Simulation summary

Within r²SCAN+rVV10, Ge at infinite dilution in hafnium tritelluride (HfTe3) (P21/m) (remark: it replaces Hf) is found to have a dissolution energy at saturation of 1.40 eV and a volume change ΔV of 8.1 Å³ per solute atom.